formula  space group  case  theory  ionisation energy [eV]
Ca2Si  Fm-3m  (111) surface, 8.3 Å film  r2SCAN+D3(BJ)  2.89